| crystal | symmetry | theory | result |
|---|---|---|---|
| CaNb3O8 | Cm | r²SCAN | calcium phonon band centre 259 cm-1; niobium phonon band centre 241 cm-1; oxygen phonon band centre 400 cm-1 |
| Cs2CdV2O6Cl2 | Cm | r²SCAN | cesium phonon band centre 55 cm-1; cadmium phonon band centre 103 cm-1; vanadium phonon band centre 407 cm-1; oxygen phonon band centre 419 cm-1; chlorine phonon band centre 125 cm-1 |